Calculated properties

We ran SevenNet-l3i5+D3(BJ) (machine-learned potential) on silica in P6₄22 (ε_biax = -2.4% in the (112̄0) plane) and found that its E_strain is 10.06 meV per atom and its average in-plane stress (tensile positive) is -4.815 GPa.
We ran GFN1-xTB (tight binding) on willemite-II silicon nitride in I4̄3d (+2.4% [001] uniaxial strain) and found that its E_strain is 3.668 meV per atom and its applied uniaxial stress (σ > 0 for tension) is 4.789 GPa.
When Ga₈Se₅S₃ in Cm (ε_biax = -3.6% in the (100) plane) is calculated with SevenNet-l3i5+D3(BJ) (machine-learned potential), the E_strain is 26.08 meV per atom and the average in-plane stress (tensile positive) is -5.212 GPa.
When orthorhombic ditungsten carbide (-2.4% (001) biaxial strain, out-of-plane dimension fixed) is calculated with MACE-MPA-0 (machine-learned potential), the E_strain is 39.10 meV per atom and the average in-plane stress (tensile positive) is -21.73 GPa.
We ran r2SCAN on GaScO₃ in R32 (ε_biax = -1.2% in the (0001) plane) and found that its E_strain is 3.963 meV per atom and its average in-plane stress (tensile positive) is -5.013 GPa.
When HfZrO₄ in P4̄m2 (ε_biax = -1% in the (001) plane) is calculated with PBE, the E_strain is 4.240 meV per atom and the average in-plane stress (tensile positive) is -5.655 GPa.
When titanium dioxide in Fd3̄m (ε_biax = +2.4% in the (001) plane) is calculated with PBE+U, the E_strain is 4.966 meV per atom and the average in-plane stress (tensile positive) is 1.308 GPa.
When 1T-SnSe2 in P-3m1 (-2.25% uniaxial strain along [1-100], other dimensions held) is calculated with PBE+D3(BJ), the E_strain is 4.393 meV per atom and the applied uniaxial stress (σ > 0 for tension) is -2.469 GPa.
When Zn₂SeTe in R3m (+1% [0001] uniaxial strain) is calculated with Stillinger-Weber (force field), the E_strain is 0.750 meV per atom and the applied uniaxial stress (σ > 0 for tension) is 0.940 GPa.
We ran r2SCAN on ZnK₄AsP in R3m (+3% uniaxial deformation along [112̄0], cell otherwise fixed) and found that its E_strain is 2.783 meV per atom and its applied uniaxial stress (σ > 0 for tension) is 0.886 GPa.
We ran PBE+D3(BJ) on Sn₂GeSiO₈ in Cmm2 (-4.5% uniaxial deformation along [001], cell otherwise fixed) and found that its E_strain is 33.94 meV per atom and its applied uniaxial stress (σ > 0 for tension) is -24.12 GPa.
When Cu₃Pt₃Co in Imm2 (ε_biax = +1.5% in the (001) plane) is calculated with SevenNet-l3i5 (machine-learned potential), the E_strain is 4.033 meV per atom and the average in-plane stress (tensile positive) is 3.304 GPa.
When barium antimonate in P3̄1m (ε_biax = -3.6% in the (112̄0) plane) is calculated with PBEsol, the E_strain is 19.34 meV per atom and the average in-plane stress (tensile positive) is -5.330 GPa.
When BaSrTi2O6 in P4/mmm (-1% biaxial strain in the (110) plane) is calculated with MACE-MPA-0+D3(BJ) (machine-learned potential), the E_strain is 2.979 meV per atom and the average in-plane stress (tensile positive) is -3.913 GPa.
We ran PBE on Sn₂Ge₂SeTe₃ in Cm (-1.6% [001] uniaxial strain) and found that its E_strain is 0.797 meV per atom and its applied uniaxial stress (σ > 0 for tension) is -0.551 GPa.
We ran MACE-MPA-0 (machine-learned potential) on GeSi₃O₈ in Cmmm (ε_biax = -0.5% in the (001) plane) and found that its E_strain is 0.591 meV per atom and its average in-plane stress (tensile positive) is -2.245 GPa.
We ran PBE on a free-standing 2D crystal of SnZrTe₄ (-2% equibiaxial in-plane strain) and found that its E_strain is 7.354 meV per atom and its mean in-plane 2D stress (positive = tensile) is -1.134 N/m.
We ran PBEsol on Cd₃PbS₂Se₂ in Cm (ε_biax = -1% in the (100) plane) and found that its E_strain is 0.841 meV per atom and its average in-plane stress (tensile positive) is -0.390 GPa.
We ran PBEsol on LaLuO3 in P3m1 (-1% biaxial strain in the (0001) plane) and found that its E_strain is 2.648 meV per atom and its average in-plane stress (tensile positive) is -2.820 GPa.
When AlGaNP in P3m1 (-2% [112̄0] uniaxial strain) is calculated with PBEsol, the E_strain is 2.389 meV per atom and the applied uniaxial stress (σ > 0 for tension) is -2.505 GPa.
When Sn2SSe in Amm2 (-1% biaxial strain in the (001) plane) is calculated with rev-vdW-DF2, the E_strain is 2.152 meV per atom and the average in-plane stress (tensile positive) is -1.315 GPa.
We ran PBEsol on Al₄PAs₂Sb in Pmm2 (+1% [001] uniaxial strain) and found that its E_strain is 0.484 meV per atom and its applied uniaxial stress (σ > 0 for tension) is 0.682 GPa.
We ran MACE-MPA-0 (machine-learned potential) on tellurium in Pm3̄m (+1.5% (110) biaxial strain, out-of-plane dimension fixed) and found that its E_strain is 4.074 meV per atom and its average in-plane stress (tensile positive) is 1.308 GPa.
When neodymium cuprate in I4/mmm (ε_biax = -0.75% in the (001) plane) is calculated with CHGNet 0.3.0 (machine-learned potential), the E_strain is 1.401 meV per atom and the average in-plane stress (tensile positive) is -2.242 GPa.